Calculated properties

When HfFeCo₂B (space group P4/mmm, no. 123) is calculated with r²SCAN, the mean Bader atomic volume of hafnium is 12.6 Å^3, the mean Bader atomic volume of iron is 12.0 Å^3, the mean Bader atomic volume of cobalt is 12.3 Å^3 and the mean Bader atomic volume of boron is 7.5 Å^3.
When BaSr2Al (space group P4/mmm) is calculated with r²SCAN, the plasma energy ħω_p is 2.86 eV, the √⟨v_F²⟩ is 4.77 ×10⁵ m/s, the ρλ is 30.6 ×10⁻¹⁶ Ω m², the minimum plasma energy ħω_p is 0.49 eV, the ħω_p (max) is 3.48 eV and the best-axis ρλ is 20.7 ×10⁻¹⁶ Ω m².
When Na₂H₂P₂O₇·6H₂O (space group C2/c, no. 15) is calculated with r²SCAN+rVV10, the first-order pressure coefficient of the electronic gap is 140 meV/GPa, the calculated volume deformation potential of the band gap a_V is -4.30 eV, the calculated V(∂E_g^dir/∂V) is -4.30 eV and the B is 30.7 GPa.
When SrRh₂GeP (space group I4mm, no. 107) is calculated with r²SCAN, the plasma energy ħω_p is 3.82 eV, the √⟨v_F²⟩ is 5.21 ×10⁵ m/s, the ρλ is 18.4 ×10⁻¹⁶ Ω m², the minimum plasma energy ħω_p is 3.50 eV, the ħω_p (max) is 3.98 eV and the best-axis ρλ is 17.1 ×10⁻¹⁶ Ω m².
When Pr₂Co₂Al (space group C2/c, no. 15) is calculated with r²SCAN, the partial DOS of Pr 5d states at E_F per eV and Pr atom is 0.65, the partial DOS of Co 3d states at E_F per eV and Co atom is 0.77 and the partial DOS of Al 3p states at E_F per eV and Al atom is 0.45.
We ran r²SCAN+rVV10 on WO₂Cl₂ (space group Pmc2₁, no. 26) and found that its formation energy relative to the convex hull is 17 meV per atom, its energy of cohesion is 5.14 eV per atom, its theoretical density is 4.05 g/cm³ and its spin-orbit-corrected formation energy per atom is -1.786 eV per atom. Measurements on WO2Cl2 (phase not stated) find a formation enthalpy of -791 kJ/mol (single crystal). Measurements on WO2Cl2 (Immm) find a density of 4.586 g/cm³.
When Ca₃Mg₂In (space group Cmmm, no. 65) is calculated with r²SCAN, the ratio of absorption cross-section to particle volume for a small sphere suspended in water at wavelengths of 400 to 700 nm is 28 μm²/μm³ and the ratio of absorption cross-section to particle volume for a small sphere suspended in water at wavelengths of 700 to 1350 nm is 9.0 μm²/μm³.
When EuGe2-type CaSi₂ (space group P3̄m1, no. 164) is calculated with r²SCAN, the closest Si–Si contact distance is 2.39 Å and the nearest-neighbour Ca–Si distance is 3.03 Å.